First-principles data

Compound  Symmetry  System  Functional  Remark  Result
W2MoGeC4  P3m1  in the W2MoSiC4 lattice  DFT-HSE06  -  lowest zone-center optical phonon frequency (negative if imaginary) 36.34 cm-1
ZrTaSi2Te2  Imma  -  rVV10  -  electronic density of states near the Fermi level (within about 0.4 eV) 0.338 states/eV per atom; arithmetic mean of the Voigt and Reuss shear moduli 34.34 GPa; polycrystalline Young's modulus (Hill) 85.33 GPa; frequency of the highest optical mode at Γ in the computed cell 364.8 cm-1; excess enthalpy over a mechanical mixture of P4/nmm TaSiTe and P4/nmm ZrSiTe 4.043 meV/atom; ν (Hill average) 0.242
Ta2Ru3IrAl2  P4mm  -  BEEF-vdW  -  electronic density of states near the Fermi level (within about 0.2 eV) 0.554 states/eV per atom
SrYAgS2Se  Cmcm  -  CAM-B3LYP  -  calculated minimum direct energy gap 5.348 eV
PbAlBHfSe6  R3  -  DFT-PBEsol  doubtful: the cell and its end members may not have kept one structure  excess enthalpy over a mechanical mixture of R-3 PbB2HfSe6 and R-3 PbAl2HfSe6 46.63 meV/atom
Ga2TaNbO8  Cmmm  -  DFT-r2SCAN  -  ρ_calc 6.885 g/cc; average nearest-neighbor distance ⟨dNN⟩ 1.976 Å; unit-cell parameter a 6.473 Å; b 6.666 Å; c lattice constant 6.051 Å; average Nb-site bond length (6 nearest neighbors) 1.985 Å
AgRhPbS4  Imma  -  PET-OMAD-S (machine-learned potential)  without LO-TO splitting  maximum zone-center phonon frequency (no LO-TO splitting) 348 cm-1
BaMg2In2  I4/mmm  in the BaMg2Au2 lattice  HSE12s  -  calculated energy band gap 0.0 eV